First-principles data

## Ca2Pt4Zn3Ga (P-4m2)
DFT-r2SCAN results
NN Pt–Zn separation: 2.47 Å
NN Pt–Ga separation: 2.52 Å
NN Ca–Zn separation: 3.16 Å

## CuTi(PO4)2 (P21/m)
DFT-r2SCAN results
NN P–O separation: 1.50 Å
NN Cu–O separation: 1.86 Å
NN Ti–O separation: 1.90 Å

## BaPdP₂ (Cmcm, No. 63)
DFT-r2SCAN results
NN Pd–P separation: 2.42 Å
distance between nearest phosphorus atoms: 2.47 Å
NN Ba–P separation: 3.27 Å

## K2NiF4-type Sr₂MnO₄
r2SCAN+U results
NN Mn–O separation: 1.89 Å
NN Sr–O separation: 2.50 Å

## RbCoSeCl6 (P1)
r2SCAN+U+rVV10 results
NN Se–Cl separation: 2.19 Å
NN Co–Cl separation: 2.25 Å
NN Rb–Cl separation: 3.31 Å

## TaVNi₁₄ (P4/mmm, No. 123)
DFT-r2SCAN results
distance between nearest nickel atoms: 2.45 Å
NN V–Ni separation: 2.50 Å
NN Ta–Ni separation: 2.51 Å

## ordered Hf₀.₅Zr₀.₅Ir (Cmcm, No. 63)
DFT-r2SCAN results
NN Hf–Ir separation: 2.68 Å
NN Zr–Ir separation: 2.70 Å

## C₁₉H₁₈N₂O (Cc, No. 9)
r2SCAN+rVV10 results
NN H–N separation: 1.02 Å
NN C–H separation: 1.08 Å
NN C–O separation: 1.27 Å
NN C–N separation: 1.31 Å
distance between nearest carbon atoms: 1.36 Å